Simulation summary

* BaSr$_2$SiO$_5$ (I4/mcm, no. 140): DFT (r2SCAN) total magnetic moment per atom 0.0 μB/atom